Formula; Symmetry; System; Method; Remark; Result
TiSnSSe3; Pm, no. 6; -; PBE+D3(BJ); -; DOS within ~0.2 eV of EF 0.266 states/eV per atom
CuAl3(111); Pm-3m, no. 221; 4.5 Å thick film; r2SCAN meta-GGA; doubtful; DOS within ~0.2 eV of EF 0.655 states/eV per atom
NbSSe; R3m, no. 160; 2D slab, 1L nanosheet; vdW-DF-cx; -; DOS within ~0.2 eV of EF 0.931 states/eV per atom
Ti2CSi; P21/m, no. 11; -; AM05; -; DOS within ~0.2 eV of EF 0.512 states/eV per atom
WC-type NbN(11-20); -; 10.4 Å thick film; vdW-DF; -; DOS within ~0.2 eV of EF 0.474 states/eV per atom
HfVS4; P2/m, no. 10; 2D slab, 4 monolayers; DFT-LDA; -; "DOS within ~0.2 eV of EF 0.591 states/eV per atom; spin polarization near EF 49.02 %; maximum spin magnetic moment on a single atom 0.663 μB"
ScNbC2; R-3m; (11-20) surface, 4.8 Å film; DFT (PBEsol); -; DOS within ~0.2 eV of EF 0.491 states/eV per atom
D03 Fe3Ga; Fm-3m; (110) surface, 4.0 Å film; DFT-LDA; -; "DOS within ~0.2 eV of EF 1.019 states/eV per atom; spin polarization near EF -50.11 %; maximum spin magnetic moment on a single atom 2.797 μB"
GaAl2; C2/m, no. 12; -; DFT (PBEsol); -; DOS within ~0.2 eV of EF 0.388 states/eV per atom
CuSn4AuBi4(100); C2, no. 5; 9.9 Å thick film; r2SCAN meta-GGA; -; DOS within ~0.2 eV of EF 0.358 states/eV per atom
LaPtNiSi2(100); I4mm, no. 107; 6.3 Å thick film; DFT (PBEsol); -; DOS within ~0.2 eV of EF 0.812 states/eV per atom
Co2NiSi6(10-10); P-3m1, no. 164; 13.1 Å thick film; DFT (PBE); -; DOS within ~0.2 eV of EF 0.385 states/eV per atom